First-principles data

| formula | functional | remark | result |
|---|---|---|---|
| P6̄m2 TaN(101̄0) covered by P6̄m2 WN(101̄0), fit 2 | r²SCAN+rVV10 | - | work of separation 3.56 J/m²; shortest distance across 2.14 Å; contact potential -0.455 eV |
| Fm3̄m SrS(100) covered by Pm3̄m RuAl(100) | r²SCAN+rVV10 | this method failed a lab check: work of separation | work of separation 1.64 J/m² |